InGaZnO4 (amorphous, low density, 4.75 g/cm³), O atom (bonded to 2 In, 1 Ga and 1 Zn; to 2 In and 1 Ga without the defect; 3.99 Å from the defect) at interstitial H (charge +1; as a hydroxyl; nearest metals Zn at 2.4 Å, In at 2.5 Å, Zn at 2.6 Å, Ga at 3.3 Å and Ga at 3.7 Å) by r2SCAN meta-GGA (remark: not checked against measurements; a learned potential made the glass; without the cell's charged background, about 0.2 eV higher per unit of positive charge; with the core hole its sign may differ) -> initial-state O 1s core-level binding energy shift relative to the O average in the defect-free film 0.83 eV, initial-state O 1s core-level binding energy shift relative to the same atom in the defect-free structure 0.73 eV